* Ti$_3$ZnC$_2$ MAX phase, Zr at the Ti position (Zr$_{\mathrm{Ti}}$) (3-fold site), 1/24 substitution: r2SCAN meta-GGA energy of substitution 0.3 eV